SCAN+rVV10 predicts that CdCs₂GeS₄ (space group I4̄, No. 82) has a formation energy from the elements of -1.05 eV per atom.
r2SCAN meta-GGA gives Ni₂Ta (space group Immm, No. 71) a formation energy from the elements of -0.31 eV per atom.
vdW-DF-cx predicts that CoMn₂B₂ (space group Cmmm, No. 65) (remark: doubtful: it includes the strain energy of another functional's geometry) has a formation energy from the elements of -0.36 eV per atom.
vdW-DF-cx gives AlGaInSb₃ (space group Cm, No. 8) (remark: doubtful: it includes the strain energy of another functional's geometry) a formation energy from the elements of -0.10 eV per atom.